cubic Sc3TiCo16Au4 in P-43m, cubic / GGA-PBEsol / volume: 13 Å³ per atom
monoclinic InAlS2(100) slab in C2, monoclinic, 10.0 Å thick / GGA-PBEsol / mean distance to the nearest neighbour: 2.396 Å / distance between the film's outermost nuclei: 9.137 Å / shortest distance between two atoms: 2.244 Å
monoclinic K2Zn3O4 in C2/c, monoclinic, neutral hydrogen interstitial (H_{i}), pure-element reservoirs, 36-atom supercell / LDA (remark: doubtful: it includes the strain energy of another functional's geometry) / formation energy: 0.6 eV
orthorhombic Ga2AlN2As(100) slab in Imm2, orthorhombic, 3.4 Å thick / r²SCAN / computed smallest direct gap: 0.402 eV